Computed values

DFT-HSE06 run on O₂Si≡Si• centre near the SiO2/Si(110) interface, 1.4 Å into the amorphous SiO2 from interface 1, total charge 0, reaction: Si-H + NH3 → Si-NH2 + H2 (remark: one path at one site in one model; an end point may not be fully relaxed; more than one step, with one saddle converged; not checked against measurements) finished: energy of the transition state relative to the neutral passivated site alone and NH3 in the gas = 1.93 eV
RPBE run on a Si dangling bond (backed by two O and one Si) near the interface of SiO2 on Si0.75Ge0.25(110) strained to Si, 1.4 Å into the amorphous SiO2 from interface 1, total charge 0, reaction: Si-H + NH3 → Si-NH2 + H2 (remark: one path at one site in one model; an end point may not be fully relaxed; more than one step, with one saddle converged; not checked against measurements) finished: energy of the transition state relative to the neutral passivated site alone and NH3 in the gas = 1.93 eV